DFT results

When the (11-21) surface of AlB2-type ScB2 [P6/mmm] is calculated with GGA-PBE, the E_surf is 2.9 J m⁻².